Computed values

We ran DFT-r2SCAN on monoclinic Hf$_3$TiN (hafnium titanium nitride) in C2/m and found that its states at Fermi level with spin-orbit coupling is 0.96 per eV per atom and its cohesive energy with spin-orbit coupling is 6.28 eV/atom.

When trigonal SrZnMnF$_6$ (strontium zinc manganese fluoride) in P312 is calculated with r2SCAN+U, the mean Bader basin volume (Sr) is 17.8 Å³, the mean Bader basin volume (Zn) is 8.5 Å³, the mean Bader basin volume (Mn) is 10.0 Å³ and the mean Bader basin volume (F) is 16.0 Å³.

When triclinic C$_8$H$_9$NOS in P-1 is calculated with r2SCAN with spin–orbit coupling, the valence spin splitting is 0.00 meV, the valence spin splitting coefficient α is 0.00 eV Å, the conduction spin splitting is 0.00 meV and the conduction spin splitting coefficient α is 0.00 eV Å.

We ran DFT-r2SCAN on hexagonal intermetallic Y$_3$Cu$_2$Ag$_3$ in P-62m and found that its formation energy is -0.25 eV per atom.